DFT results

Q: What does HSE06 hybrid DFT give for a Li interstitial defect in O₆Pb₂TiZr (R3m) (each chemical potential set to the energy per atom of the pure element) (remark: a lower state may be missing; not checked against measurements)?
A: The formation energy with the Fermi level at midgap is -1.36 eV, the thermodynamically stable charge state at E_F = E_VBM + E_g/2 is 1 e and the formation energy in the +1 charge state with the Fermi level at the valence band maximum is -3.32 eV.

Q: What does r2SCAN with HSE06 band edges give for Au on Ga's site in Ga3AlP4 (P-43m) (an ordered alloy, with the pure elements as reservoirs) (remark: not checked against measurements)?
A: The formation energy with the Fermi level at midgap is 2.25 eV and the thermodynamically stable charge state at E_F = E_VBM + E_g/2 is -1 e.

Q: What does HSE06 hybrid DFT give for Er on Sn's site in Zn2SnO4 (P4122) (with the pure elements as reservoirs) (remark: the guest's 4f shell is frozen; not checked against measurements)?
A: The formation energy with the Fermi level at midgap is -2.65 eV, the thermodynamically stable charge state at E_F = E_VBM + E_g/2 is -1 e, the formation energy in the +1 charge state with the Fermi level at the valence band maximum is -2.55 eV and the formation energy in the -1 charge state with the Fermi level at the valence band maximum is -0.99 eV.

Task: estimate the r2SCAN+rVV10 with HSE06 band edges result for substitutional Ga on the Bi site in BiSbTe₃ (P2/m) (ordered alloy, chemical potentials referenced to the elemental phases) (remark: an unsure finite-size correction; not checked against measurements).
Answer: formation energy with the Fermi level at midgap 0.34 eV and thermodynamically stable charge state at E_F = E_VBM + E_g/2 0.00 e

Q: What does rev-vdW-DF2 with HSE06 band edges give for substitutional Zr on the Si site in CN₄Si₂ (Aea2) (each chemical potential set to the energy per atom of the pure element) (remark: not converged with the cell's size; not checked against measurements)?
A: The formation energy with the Fermi level at midgap is 0.12 eV and the thermodynamically stable charge state at E_F = E_VBM + E_g/2 is 0.00 e.

Task: estimate the HSE06 hybrid DFT result for Sb on Ba's site in rhombohedral BaTiO3 (R3m) (with the pure elements as reservoirs) (remark: not checked against measurements).
Answer: formation energy with the Fermi level at midgap 4.30 eV, thermodynamically stable charge state at E_F = E_VBM + E_g/2 1 e, formation energy in the +3 charge state with the Fermi level at the valence band maximum 0.10 eV and formation energy in the +1 charge state with the Fermi level at the valence band maximum 2.22 eV

Task: estimate the r2SCAN with HSE06 band edges result for a Cu interstitial defect in zinc-blende SZn (each chemical potential set to the energy per atom of the pure element) (remark: a lower state may be missing; not checked against measurements).
Answer: formation energy with the Fermi level at midgap 1.52 eV and thermodynamically stable charge state at E_F = E_VBM + E_g/2 1 e